* isolated neutral Mn–Br atom pair, state: lowest found, energy reference: free atoms: scalar-relativistic LDA (remark: not checked against measurements) interaction energy ΔE_int at 1.2 Å 42.23 eV, interaction energy ΔE_int at 1.3 Å 25.62 eV, interaction energy ΔE_int at 1.4 Å 14.90 eV, interaction energy ΔE_int at 1.5 Å 7.901 eV, interaction energy ΔE_int at 1.6 Å 3.329 eV, interaction energy ΔE_int at 1.8 Å -1.469 eV
* Ti_Hf at the 180° domain wall on (010) in polar orthorhombic HfO₂ (space group Pca2_1), unflipped tetragonal distortion, zero polar-layer shift across the wall, q = 0, defect at x = 0, y = 0, z = 0 of the nonpolar parent cell, areal density 1/(53 Å²) on the wall, wall migration with oxygen remaining in the same tetrahedral hole: r²SCAN on r²SCAN+rVV10 geometries (remark: not checked against measurements) energy barrier for the domain wall to step through the defect in the easier direction 0.228 eV, migration barrier for the domain-wall step through the defect, harder direction 0.401 eV, overall energy barrier for the domain wall to pass the defect, easier direction 0.598 eV, E_a for domain-wall motion past the defect (overall, hard direction) 0.599 eV, barrier to domain-wall motion in the defect-free reference, same wall area 0.282 eV
* amorphous phase of ZrSiO₄, reaction Zr-O + H2O → Zr-OH + H-O of one molecule with one Zr-O bond, single typical site, bond length 1.99 Å, target Zr coordination: 8 O, leaving O coordination: 1 Si and 1 Zr, angle to the bond at O: 160°: PBE0-D3(BJ) on r²SCAN+rVV10 geometries (remark: a learned potential made the glass; the attacked bond doesn't fully break) calculated Γ-point band gap of the product supercell 5.94 eV
* gas-phase reaction SiBr2I2 → SiBrI2 + Br: RPBE//PBE0-D3(BJ) (remark: not checked against measurements) enthalpy change for the reaction at 298 K 302.0 kJ mol⁻¹
* C₂F₅⁺ + C₂F₅⁻ channel in electron-impact dissociation of gas-phase C₄F₁₀, parent molecule: decafluorobutane: ωB97M-V//ωB97X-D3(BJ) (remark: not checked against measurements) thermochemical threshold at 0 K 10.97 eV
* in-layer Se interstitial in free-standing 2H Janus MoSSe monolayer: r²SCAN+rVV10 + spin-orbit coupling (remark: the same atoms are lower as another defect; such values missed their lab check) (0/−) level relative to the valence band maximum 1.85 eV, (0/−) level's depth below the conduction band minimum -0.25 eV, ε(0/-1) − E_vac -3.96 eV
* gaseous BMe2(SMe): PBE0-D3(BJ) permanent dipole moment 1.48 D, HOMO energy level -7.24 eV, calculated E_LUMO − E_HOMO 6.97 eV, zero-point energy (ZPE) 305.9 kJ mol⁻¹, standard molar entropy S°_m(298 K) 361 J/(mol K), harmonic frequency of the mode with the highest IR intensity 1118 cm^-1
* pristine CoSi₂(111) terminated by a complete Si–Co–Si triple layer, Cl atom (bonded to Si and Co of the surface) of reacted GeCl4 (split into Cl3Ge (on Co and Si) and Cl (on Co and Si)), at a coverage of 0.91/nm²: r²SCAN ΔSCF on r²SCAN+rVV10 geometries (remark: not checked against measurements; other products may be lower) Cl 2p3/2 binding energy shift relative to Cl bonded to Ge in gas-phase GeCl₄ (work function of the adsorbate-free surface added) -2.42 eV, Cl 2p3/2 BE shift, initial-state part (adsorbate-free surface WF added, reference: Cl bonded to Ge in gas-phase GeCl₄) 0.44 eV, final-state effect on the Cl 2p3/2 core-electron binding energy shift from Cl bonded to Ge in gaseous GeCl₄, with energy scales aligned by adding the adsorbate-free surface's work function -2.86 eV
* a-Al₂O₃ (7.2 OH/nm²), pyridine adsorbed, surface cell area 1.11 nm²: ωB97M-V//r²SCAN+rVV10 (remark: not checked against measurements; includes a surface proton's move; one patch of a glass that a learned potential made; the slab has a lower form) adsorption energy of the intact molecule, negative when bound -1.49 eV
* the reaction SiClF2* → SiF2* + Cl* on Ni/Si-terminated NiSi(111): r²SCAN+rVV10//rev-vdW-DF2 (remark: the same calculation in rev-vdW-DF2 missed its lab check) transition-state energy relative to the adsorbed reactant 0.27 eV
* amorphous oxide with a metal composition of In:Ga:Zn = 4:1:1, O atom (neighbours Ga at 1.85 Å (which has 3 O), Zn at 2.04 Å (4 O), Ga at 2.09 Å (5 O), In at 2.21 Å (5 O); 2.8 Å from the defect) at an O vacancy (charge +1; the missing O was bonded to 1 In, 1 Ga and 2 Zn; nearest metals Ga at 1.7 Å, Zn at 2.3 Å, In at 2.4 Å, Zn at 2.5 Å and Zn at 3.3 Å): LAK on r²SCAN geometries (remark: not checked against measurements; a learned potential made the glass; it may ionize in a larger cell; this form is never the stable one in HSE06) oxygen-17 isotropic hyperfine coupling (HFC) -46.2 MHz, smallest-magnitude principal component of the oxygen-17 hyperfine interaction -37.2 MHz, principal value of A(¹⁷O) with the second-largest magnitude -37.3 MHz, principal ¹⁷O hyperfine coupling constant of largest magnitude -64.0 MHz
* amorphous oxide with a metal composition of In:Ga:Zn = 2:2:1, Ga atom (bonded to 4 O; 3.45 Å from the defect) at interstitial H (charge -1; as H on metal; nearest metals Zn at 1.6 Å, In at 2.0 Å, In at 3.3 Å, Ga at 3.4 Å and In at 3.6 Å): HSE06 on r²SCAN geometries (remark: such values missed their lab check; a learned potential made the glass; usually not the lowest form at this charge; includes a lasting rearrangement of the glass; the sign means little, as η is near 1) nuclear quadrupole coupling constant C_Q of ⁷¹Ga -18.5 MHz
* F atom transfer from adsorbed CH₃F to the Al-terminated θ-CuAl₂(001) surface, leaving CH₃*: r²SCAN+rVV10//rev-vdW-DF2 (remark: not checked against measurements) reaction energy with each species adsorbed separately -2.45 eV
* H₂O₂ + Si(SiH₃)₃(OSiH₃) → H₂O + Si(SiH₃)₂(OSiH₃)₂ (in water), undissociated solutes at 1 mol L⁻¹ in pure water, no explicit solvent molecules: DLPNO-CCSD(T)/CBS//B3LYP-D4 plus ωB97M-V/SMD solvation (remark: checked against only a few measurements) Δ_rG(25 °C) -525.7 kJ mol⁻¹
* monoclinic HfO₂ (space group P2₁/c), point defect P_O, substitutional on Wyckoff letter e (multiplicity 4), CN(Hf) = 3, CN(O) = 1, overall mean neighbour distance 2.19 Å: HSE06 r_min(P–Hf), charge state q = -1 2.39 angstrom, off-center displacement of P (charge state -1) 0.91 angstrom
* amorphous oxide with a metal composition of In:Ga:Zn = 3:1:2, In atom (neighbours O at 2.07, 2.11, 2.12, 2.20 and 2.37 Å; nearest metal Zn at 3.02 Å; 2.43 Å from the defect) at an O vacancy (charge +1; the missing O was bonded to 4 In; nearest metals In at 1.9 Å, In at 2.2 Å, In at 2.3 Å, In at 2.4 Å and Ga at 3.4 Å): r2SCAN (remark: not checked against measurements; a learned potential made the glass; it may ionize in a larger cell; this method's Ga and In couplings were 30 to 70% too small in two measured radicals; the isotropic part lacks core polarization) isotropic hyperfine interaction with the indium-115 nucleus 314 MHz, ¹¹⁵In hyperfine interaction along the principal axis of weakest coupling 303 MHz, principal ¹¹⁵In hyperfine coupling constant of intermediate magnitude 304 MHz, principal value of A(¹¹⁵In) with the largest magnitude 335 MHz
* Hf-doped β-Ga₂O₃ (C2/m, 1.67% of Ga sites substituted, 6.3×10²⁰ cm⁻³), r2SCAN cell dimensions of the dopant-free crystal, periodic neutral dopants on 6-coordinate sites with O ligands, spin-orbit effects excluded: TASK on r²SCAN geometries (remark: not checked against measurements) electron Fermi energy (E_F − E_c) from the unperturbed host band structure at the same carrier concentration 0.773 eV, DOS at the Fermi level in the rigid-band approximation (undoped host, same electron density) 1.4e+21 per eV per cm³
* bare Ru(0001), phenylphosphonic acid adsorbed, 1.01 nm² cell, gas at 10 Pa: transition-state theory on rev-vdW-DF2//r²SCAN+rVV10 (remark: this method missed its lab check on desorption) log10(equilibrium coverage) of the molecularly adsorbed species at 250 °C, as a fraction of sites and with reactions neglected 0.0
* one F atom on free-standing pristine monolayer h-BN, where it lands: HSE06-D3(BJ) on r²SCAN+rVV10 geometries total spin magnetic moment 1 μ_B, calculated E_g at Γ (72-atom periodic sheet) 0.39 eV
* dissociation of gaseous GaCl₂(PH₃) into GaCl₂ and PH₃: r²SCAN-D4//ωB97X-D3(BJ) (remark: not checked against measurements) 0 K bond dissociation energy 0.52 eV
* layer of Mo adatoms on the Si-terminated (10-11) surface of hexagonal MoSi₂, supercell area of 1.07 nm²: optB88-vdW//rev-vdW-DF2 (remark: not checked against measurements; the surface itself rearranges; lies above a mixture of thinner and denser layers in rev-vdW-DF2; may be far too high, as forms that rebuild the surface were set aside) mean energy of formation per adsorbate from Mo(s) at 7.5 per nm² 0.80 eV, mean energy of formation per adsorbate from Mo(s) at 9.4 per nm² 0.72 eV
* SiO2 on Si0.5Ge0.5(001) strained to Si, model's 3 Si atoms bonded to two Si, one Ge and one H in the Si0.5Ge0.5 in a stack: PBEsol on HSE06 geometries (remark: atoms' shifts narrowly missed their lab check; one small model of the interface; the alloy is an ordered stand-in; the frozen core made Si's shifts 12% too large in test molecules) mean Si 2p chemical shift (initial state) from the average binding energy in the bulk-like Si₀.₅Ge₀.₅ region -0.33 eV, lower end of the range of initial-state Si 2p binding energy shifts from the average line inside the Si₀.₅Ge₀.₅ -0.48 eV, top of the range of initial-state Si 2p core-level shifts referenced to the average line inside the Si₀.₅Ge₀.₅ -0.14 eV
* zinc-blende SiC, point defect Ni_Si, charge state -1, 3 unpaired electrons: HSE06 (remark: its small supercell probably lowers the symmetry; from a small supercell, whose images affect the defect strongly) Ni–C interatomic distance (4 closest C neighbours) 1.97 angstrom, Ni–C bond-stretching stiffness for each of the 4 C atoms closest to Ni 7.0 eV/Å²
* *CH₂OH → *CH₂ + *OH on the Si-terminated (112) facet of tetragonal-phase WSi₂: optB88-vdW//rev-vdW-DF2 (remark: not checked against measurements; the surface itself rearranges) reaction energy with each species adsorbed separately -1.46 eV
* gas-phase reaction TaCl3 → TaCl2 + Cl: PBE0-D3(BJ) (remark: a ground state's spin is unsure) r(Ta-Cl), leaving ligand, reactant geometry 2.247 angstrom, total Mayer-Wiberg bond order to the leaving ligand 1.11, relaxed stretching force constant of the bond being broken 217 N/m, net Bader charge on the leaving group in the reactant -0.58 e, unrelaxed electronic dissociation energy 479 kJ mol⁻¹
* intermediate in the gas-phase exchange of ligands between RhCl(CO)₂ and BH₃ to give RhH(CO)₂ and BH₂Cl, spin singlet, original and newly formed bonds coexisting: PW6B95-D3(BJ)//ωB97X-D3(BJ) (remark: not checked against measurements) ΔH_298 with respect to the isolated reactants -179.0 kJ mol⁻¹
* L12 Al₃Sc, point defect Cu_Sc: r2SCAN (remark: not checked against measurements) algebraically smallest eigenvalue of P_ij, the elastic dipole tensor (positive if the crystal expands) -2.9 eV, middle principal value of the elastic dipole tensor P_ij (positive = expands the crystal) -2.9 eV, largest eigenvalue of the defect force-dipole tensor (positive when the defect expands the lattice) -1.5 eV
* amorphous Ta50N32O18, without spin: r2SCAN (remark: not checked against measurements; a learned potential made the glass; rough, from one cell) bulk modulus 230 GPa
* H-covered Si(001)-2×1 with rebonded SB steps, reaction AsH3(g) + H* → AsH2* + H2(g) (exchange with a surface group; the two bonds swap partners) at a surface Si atom that is rebonded to a step, 4.73 nm² cell: transition-state theory on RPBE//r²SCAN+rVV10 (remark: not checked against measurements; a lower path may exist) log10 r (r in s⁻¹ per free site), from the gas phase at 1 Torr and 400 °C -12.8, log10 r (r in s⁻¹ per free site), from the gas phase at 1 Torr and 600 °C -9.1, log10 r (r in s⁻¹ per free site), from the gas phase at 1 Torr and 800 °C -6.7, log10 r (r in s⁻¹ per free site), from the gas phase at 1 Torr and 1000 °C -5.1
* a stack of HfO2 on In-terminated InP(001), interface 1, the upper cation-terminated (001) face of InP against HfO2: TASK (remark: one small model of the interface; the same calculation in HSE06 missed its lab check) height of the InP valence band maximum above that of amorphous HfO₂ 1.35 eV, electron barrier height from the InP CBM to the amorphous HfO₂ CBM 2.19 eV
* wurtzite AlN containing 8.33 at.% indium relative to total cations, (0001) film, biaxial strain ε = -3%, one Al₄₄In₄N₄₈ quasirandom cell, no domain walls: r²SCAN+rVV10 frozen-ion piezoelectric constant e33 -0.62 C m⁻², e33, ionic part 1.59 C m⁻², elastic constant C33 without internal-strain relaxation 527 GPa
* a-SiO₂ (4.1 OH/nm²), reaction [C5H8N2]H* + RuO4 → [C5H8N2]ORuO2(OH)* at a full inhibitor layer of 1,3-dimethylimidazol-2-ylidene (bound by IMe + H* → C5H9N2*; 0.7 per nm²), supercell area 1.45 nm², p_gas = 10 Pa: transition-state theory on rev-vdW-DF2//r²SCAN+rVV10 (remark: not checked against measurements; one patch of a glass that a learned potential made; the slab has a lower form; with estimated vibrations) log₁₀ of the net reaction rate per surface site (s⁻¹) at 150 °C, side reactions ignored -6.7, log₁₀ of the net reaction rate per surface site (s⁻¹) at 250 °C, side reactions ignored -5.4, log₁₀ of the net reaction rate per surface site (s⁻¹) at 350 °C, side reactions ignored -4.5